At the HSE06 level, Rb2GaAlS4 (Fddd) shows a calculated band gap of 4.14 eV.
According to HSE06, monoclinic Sr$_3$Pb$_3$Cu$_3$O$_8$Cl (Pm) has a max. abs. magnetic moment per Cu atom (within atomic spheres) of 0.70 μB.
At the r2SCAN level, hexagonal Hf$_4$C$_2$BiSb (P-6m2) shows a CIELAB lightness L* of 77, a CIELAB a* (+ red, − green) of 0.00, a colour coordinate b* of 8 and a colour coordinate C* (CIELAB) of 8.
At the r2SCAN level, orthorhombic BaPtAuAl$_5$ intermetallic (Imm2) shows a small-sphere absorption in water over the 400–700 nm range of 14 μm²/μm³ and a small-sphere absorption in water over the 700–1350 nm range of 5.7 μm²/μm³.
According to r2SCAN+rVV10, cubic CsSnCl3 (Pm-3m) has an occupied Cl 3p band center relative to the valence band maximum of -4.54 eV.
At the r2SCAN shifted to the HSE06 gap level, tetragonal tantalum oxide TaO$_2$ (I4$_1$/a) shows a static index of refraction (electronic only) of 2.82, an ε$_∞$ of 7.94, a n(589 nm) of 2.51, a birefringence Δn at long wavelengths of 0.251, a birefringence value (Δn) at λ = 589 nm of 0.771 and a direct absorption onset at α = 1 μm⁻¹ of 1.62 eV.
According to r2SCAN, tetragonal NiRhPt$_2$ intermetallic (I4/mmm) has an unscreened Drude plasma frequency ħω_p of 5.60 eV, a minimum principal-axis bare plasma energy ħω_p,min of 4.59 eV, a localised surface plasmon Q factor (−ε$_1$/ε$_2$) for 633 nm light of 0.64, a total solar absorptance of an opaque surface of 25 %, a T$_{vis}$ of a 10 nm film of 14 % and a hyperbolic bandwidth of 0.00 eV.
According to r2SCAN, Ca2ScSbO6 (C2/m) has an energy above the convex hull of 23 meV atom⁻¹, an energy of cohesion of 5.72 eV atom⁻¹, a theoretical density of 4.64 g/cm^3 and a heat of formation with spin-orbit effects included of -2.939 eV atom⁻¹.